We ran PET-OMat-S (machine-learned potential) on intermetallic YHfCo₁₁ (space group #44) (under +1.12% shear between [001] and [010]) and found that its E(ε) − E(0) is 0.231 meV per atom and its τ_shear is 0.499 GPa.